Calculated properties

Compound & Symmetry & Case & Functional & Remark & Result & lab value \\
\hline
rhombohedral Ga2AsBi & R3m, no. 160 & - & DFT-r2SCAN & - & density of states within about 0.4 eV of the Fermi level 0.084 states/eV per atom & - \\
CuO & P42/mmc & - & PBE+U & - & density of states within about 0.4 eV of the Fermi level 0.515 states/eV per atom & - \\
monoclinic diarsenic triselenide & P21/c, no. 14 & freestanding sheet, 2L & DFT-HSE06 & - & computed smallest direct gap 2.034 eV & bulk As2Se3 (phase not stated): smallest direct gap = 2.2 eV (single crystal, optical absorption and photoconduction) \\
rhombohedral PbCdS2 & R-3m, no. 166 & (11-20) face, t_film = 4.0 Å & HSE06@PBE & - & ionization energy 5.67 eV & - \\
monoclinic NbVO5 & Cm, no. 8 & (010) face, t_film = 5.5 Å & DFT-r2SCAN & - & electron affinity 4.72 eV & - \\
zinc-blende SiGe & - & (110) face, film thickness: 15.9 Å, termination: H & WC & - & computed smallest direct gap 0.900 eV & - \\
trigonal MoSi3C4 & P3m1, no. 156 & - & DFT-r2SCAN & - & lattice constant a 3.095 Å; lattice constant c 10.59 Å & - \\
monoclinic Ga4AlP4N & Cm, no. 8 & - & DFT-PBEsol & - & hole mass (harmonic mean over directions) 0.374 m_e; energy of mixing from Ga4AlP5 and Ga4AlN5 in the Imm2 structure 129.8 meV/atom & - \\
trigonal GaBNP & P3m1, no. 156 & - & DFT-PBE & - & volume 12.0 Å³/atom & - \\
hexagonal TaNbC2 & P-6m2, no. 187 & neutral missing C atom (next to 6 Nb), supercell size: 32 atoms & DFT-PBE & - & density of states within about 0.4 eV of the Fermi level 0.269 states/eV per atom & - \\
Sb4S3SeTe2 & - & neutral Te on the Sb site (site 1 of 4) in a sheet, supercell size: 20 atoms & PBEsol+D3 & doubtful & work function 4.45 eV & - \\
Rh2O3(II)-type aluminum(III) oxide & - & (100) face, t_film = 10.6 Å & rigid-ion Morse (force field) & - & surface energy 2.62 J/m2 & Al2O3 (phase not stated): mean surface energy = 0.905 J/m² (face) \\
rhombohedral strontium nitride fluoride & R-3m, no. 166 & (11-20) face, t_film = 3.8 Å & AM05 & doubtful: the pseudopotential, basis or grid may have caused an error & computed band gap 1.13 eV & - \\
orthorhombic CaBi2O4 & Imma, no. 74 & Bi-site Sb (4-fold site), 1-in-8 replacement & HSE06@PBE & - & computed widest gap near the Fermi level 2.582 eV; computed gap between filled and empty levels 2.582 eV & - \\
orthorhombic zirconium monogermanide & Pnma, no. 62 & (100) face, t_film = 14.2 Å & DFT-PBEsol & doubtful: it includes the strain energy of another functional's geometry & surface energy 2.22 J/m2 & - \\
cubic AgCo3 & Pm-3m, no. 221 & - & DFT-PBE & - & formation energy 0.35 eV/atom & - \\